DFT results

B2GP-PLYP-D3(BJ)//ωB97X-D3(BJ) predicts that gaseous Co(NO) (name: nitrosylcobalt) (remark: the double hybrid and the other functionals disagree; a ground state's spin is unsure; lacks the spin-orbit correction) has a vertical IE of 6.71 eV.